Computed values

Within LAK on r²SCAN geometries, a Ga atom (bonded to 4 O; 3.06 Å from the defect) at an O vacancy holding two H (charge 0; as two H on metals; the missing O was bonded to 1 In and 2 Ga; nearest metals Ga at 2.0 Å, Ga at 2.2 Å, In at 2.3 Å, Ga at 2.8 Å and Ga at 3.5 Å) in amorphous In-Ga oxide (In:Ga = 1:2) (remark: such values missed their lab check; a learned potential made the glass) is found to have a quadrupole coupling C_Q of ⁷¹Ga of 20.2 MHz.

Within HSE06 on r²SCAN geometries, a Ga atom (bonded to 4 O; 3.65 Å from the defect) at interstitial H (charge +1; as a hydroxyl; nearest metals Ga at 2.4 Å, Ga at 2.5 Å, Ga at 2.6 Å, Ga at 3.0 Å and Ga at 3.4 Å) in a-InGaO (In:Ga = 1:5) (remark: such values missed their lab check; a learned potential made the glass; the sign means little, as η is near 1) is found to have a quadrupole coupling C_Q of ⁷¹Ga of -11.1 MHz.